Computed values

compound & system & functional & remark & result \\
\hline
bond-breaking attack of water aided by F⁻ on the Si–Si bond of the Si model cluster Si(SiH$_{3}$)F$_{2}$-SiH$_{3}$ in aqueous solution & associative pathway, 3 additional explicit waters, etchant concentration 1 mol/L & ωB97M-V/SMD//B3LYP-D4 & this method missed its lab check & G(reactant complex) − G(separated reactants) at 25 °C 18.7 kJ mol⁻¹; ΔG‡(TS1) relative to separated reactants (Si–O formation + 2 H transfers, 25 °C) 40.0 kJ mol⁻¹; relative free energy ΔG of the adduct IM1 at 25 °C (separated reactants taken as zero) 6.1 kJ mol⁻¹; G$_{rel}$ of the second TS (Si–Si bond rupture, 25 °C, zero at the isolated reactants) 52.9 kJ mol⁻¹; ΔG(IM2) relative to isolated reactants (bond cleaved, new group on central atom, T = 25 °C) 41.3 kJ mol⁻¹; relative Gibbs energy of the post-reaction complex (25 °C, separated reactants as zero) -103.9 kJ mol⁻¹ \\
aqueous cleavage of the Sn-O bond of Sn(OH)3-OIn(OH)2(H2O) (a cluster model of an oxide of In, Ga, Zn or Sn, such as IGZO or ITO) by OH⁻ & 3 additional explicit water molecules, 1 M etchant, hydrolysis & ωB97M-V/C-PCM//B3LYP-D4 & this method missed its lab check; includes the metal's uptake of water; the metal may hold too few waters; forms with a further bridge, which can be much lower, were left out & G(reactant complex) − G(separated reactants) at 25 °C -152.7 kJ mol⁻¹; free energy change from the separate reactants to the Sn-O bond-breaking transition state at 25 °C -104.4 kJ mol⁻¹; relative Gibbs energy of the post-reaction complex (25 °C, separated reactants as zero) -104.6 kJ mol⁻¹ \\
Si–H bond cleavage by aqueous HCl in Si(OSiH$_{3}$)$_{3}$-H (a cluster model of the native oxide on Si) & 1 M pre-complexed etchant, +3 explicit H2O, direct reaction, no adduct formed & r2SCAN-D4/SMD//B3LYP-D4 & this method missed its lab check & G(reactant complex) − G(separated reactants) at 25 °C 33.6 kJ mol⁻¹; free energy change at 25 °C from the separate reactants to the transition state for Si-Cl bond making, Si-H bond breaking and 2 H transfers 122.7 kJ mol⁻¹; relative Gibbs energy of the post-reaction complex (25 °C, separated reactants as zero) -11.9 kJ mol⁻¹ \\
the aqueous oxidation of the Si-Sb bond of SiH2(OH)-SbH2 (a cluster model of antimony-doped silicon) by HO2⁻ & 3 further explicit waters, etchant at 1 mol/L, multistep oxidation & LC-ωPBE-D3(BJ)/SMD//B3LYP-D4 & this method missed its lab check & G(reactant complex) − G(separated reactants) at 25 °C -12.1 kJ mol⁻¹; relative Gibbs energy of TS1 (Si-O formation, 25 °C, separated reactants taken as zero) 25.5 kJ mol⁻¹; Gibbs energy of the addition intermediate at 25 °C measured from the isolated reactants -0.3 kJ mol⁻¹; TS2 free energy at 25 °C referenced to infinitely separated reactants (Sb-O bond making, Si-Sb and O-O bond breaking) 37.0 kJ mol⁻¹; relative Gibbs energy of the post-reaction complex (25 °C, separated reactants as zero) -413.5 kJ mol⁻¹ \\
the aqueous cleavage of the Ge-Si bond of Ge(OH)3-SiH3 (a cluster model of SiGe) by water & 3 further explicit waters, in pure water, associative path & ωB97M-V/SMD//B3LYP-D4 & this method missed its lab check & G(reactant complex) − G(separated reactants) at 25 °C 13.2 kJ mol⁻¹; relative free energy ΔG of the adduct IM1 at 25 °C (separated reactants taken as zero) 85.7 kJ mol⁻¹; ΔG$_{TS2}$ relative to the free reactants (Ge-Si breaking, T = 25 °C) 171.9 kJ mol⁻¹; ΔG(IM2) relative to isolated reactants (bond cleaved, new group on central atom, T = 25 °C) 168.0 kJ mol⁻¹; relative Gibbs energy of the post-reaction complex (25 °C, separated reactants as zero) -5.6 kJ mol⁻¹ \\
the aqueous cleavage of the Si-O bond of Si(OH)3-OHf(OH)3 (a cluster model of a silicate of Hf) by OH⁻ & 3 further explicit waters, etchant at 1 mol/L, associative path & r2SCAN-D4/SMD//B3LYP-D4 & this method missed its lab check; includes the metal's uptake of water; the metal may hold too few waters; forms with a further bridge, which can be much lower, were left out & G(reactant complex) − G(separated reactants) at 25 °C -85.7 kJ mol⁻¹; relative Gibbs energy of TS1 (Si-O formation, 25 °C, separated reactants taken as zero) -3.8 kJ mol⁻¹; relative free energy ΔG of the adduct IM1 at 25 °C (separated reactants taken as zero) -16.2 kJ mol⁻¹; Gibbs energy ΔG of the 2nd intermediate (addition complex) relative to the infinitely separated reactants at 25 °C -34.2 kJ mol⁻¹; ΔG(separated reactants → Si-O cleavage TS3) at 25 °C -21.7 kJ mol⁻¹; relative Gibbs energy of the post-reaction complex (25 °C, separated reactants as zero) -71.1 kJ mol⁻¹ \\
splitting of the Si–N linkage of Si(OSiH$_{3}$)(NH$_{2}$)$_{2}$-NHSiH$_{3}$ (a molecular model of silicon oxynitride) by the F⁻ anion in aqueous media & associative pathway, 3 additional explicit waters, etchant concentration 1 mol/L & LC-ωPBE-D3(BJ)/SMD//B3LYP-D4 & this method missed its lab check & G(reactant complex) − G(separated reactants) at 25 °C 28.7 kJ mol⁻¹; relative Gibbs energy of TS1 (Si-F formation, 25 °C, separated reactants taken as zero) 56.7 kJ mol⁻¹; relative free energy ΔG of the adduct IM1 at 25 °C (separated reactants taken as zero) 32.7 kJ mol⁻¹; Gibbs energy ΔG of the 2nd intermediate (addition complex) relative to the infinitely separated reactants at 25 °C 74.8 kJ mol⁻¹; ΔG(separated reactants → Si-N cleavage TS3) at 25 °C 85.3 kJ mol⁻¹; relative Gibbs energy of the post-reaction complex (25 °C, separated reactants as zero) 20.3 kJ mol⁻¹ \\
aqueous cleavage of the Si-O bond of Si(CH2NH2)(OH)2-OSiH3 (a cluster model of a low-k film or a silane's monolayer) by HF with H3O⁺ & 3 additional explicit water molecules, 1 M preassociated etchant, associative pathway & r2SCAN-D4/SMD//B3LYP-D4 & this method missed its lab check & G(reactant complex) − G(separated reactants) at 25 °C -69.2 kJ mol⁻¹; relative Gibbs energy of TS1 (Si-F formation, 25 °C, separated reactants taken as zero) -43.9 kJ mol⁻¹; relative free energy ΔG of the adduct IM1 at 25 °C (separated reactants taken as zero) -60.6 kJ mol⁻¹; Gibbs energy ΔG of the 2nd intermediate (addition complex) relative to the infinitely separated reactants at 25 °C -50.6 kJ mol⁻¹; ΔG(separated reactants → Si-O cleavage TS3) at 25 °C -48.7 kJ mol⁻¹; relative Gibbs energy of the post-reaction complex (25 °C, separated reactants as zero) -74.7 kJ mol⁻¹ \\